Compound  Symmetry  System  Functional  Remark  Result
orthorhombic CdHgZnS<sub>3</sub>  Pmm2  H<sub>i</sub><sup>×</sup>, 24-atom cell, chemical potentials of the pure elements  PBEsol  -  energy of formation 1.36 eV
tetragonal TiCoAl  I4mm  (100)-oriented surface, thickness t = 7.0 Å  LDA  -  work function 3.88 eV
orthorhombic CaNi<sub>2</sub>P<sub>4</sub>  Fddd  (100)-oriented surface, thickness t = 3.8 Å  PBEsol  -  mean density of states in a window of roughly ±0.2 eV centred on E<sub>F</sub> 0.390 states/eV per atom
trigonal Pt<sub>2</sub>Ge  P31m  Sb<sub>Pt</sub> (10-fold site), substitution level 1/18  HSE06  -  substitution energy E<sub>sub</sub> 2.15 eV
PdCoO<sub>2</sub> delafossite  -  (11-20)-oriented surface, thickness t = 8.4 Å  BEEF-vdW  -  mean density of states in a window of roughly ±0.2 eV centred on E<sub>F</sub> 0.455 states/eV per atom; degree of spin polarisation around E<sub>F</sub> -25.24 %; largest on-site spin moment 1.452 Bohr magnetons
Ba2Mg17  R-3m  Ca substituting for Ba, 1 in 4  MS2  doubtful: it includes the strain energy of another functional's geometry  substitution energy E<sub>sub</sub> 0.56 eV
tetragonal VW<sub>2</sub>Si<sub>6</sub>  I4/mmm  -  r2SCAN  -  mean density of states in a window of roughly ±0.4 eV centred on E<sub>F</sub> 0.242 states/eV per atom
rhombohedral NaAg<sub>2</sub>AlF<sub>6</sub>  R-3  Sr<sub>Na</sub>, substitution level 1/4  HSE06  doubtful: it includes the strain energy of another functional's geometry  substitution energy E<sub>sub</sub> -1.21 eV
cubic TiNb<sub>3</sub>  Fm-3m  (110)-oriented surface, thickness t = 18.4 Å  HSE06  -  calculated band gap E<sub>g</sub> 0.00 eV
orthorhombic ordered CdS<sub>0.125</sub>Te<sub>0.875</sub>  Amm2  S<sub>Te</sub><sup>×</sup> (site 2 of 4), 32-site supercell  HSE06  -  calculated largest energy gap near the Fermi level 1.175 eV; calculated E<sub>gap</sub> (HOMO-LUMO) 1.175 eV
Sc2SbBi  Pbcm  -  r2SCAN+SOC  doubtful: it includes the strain energy of another functional's geometry  enthalpy of formation -0.99 eV per atom
rhombohedral CdRhF<sub>6</sub>  R-3  V<sub>Cd</sub><sup>×</sup>, 32-site supercell  LDA  -  total magnetic moment per cell 6 Bohr magnetons; largest on-site spin moment 0.942 Bohr magnetons